Formula; System; Theory; Smallest bond length between C of the adsorbate and Ir of the surface [Å]; Smallest bond length between O of the adsorbate and Ir of the surface [Å]; r_max(C–C), adsorbate-internal bonds [Å]; d_max(Ir-O) within the adsorbate [Å]; d_max(C-O) within the adsorbate [Å]
Ir(acac)3 adsorbed on B-precovered Ir(211) (2.2 B/nm²); 1.82 nm² cell, acac: acetylacetonate; rev-vdW-DF2; 2.15; 2.09; 1.50; 2.03; 1.41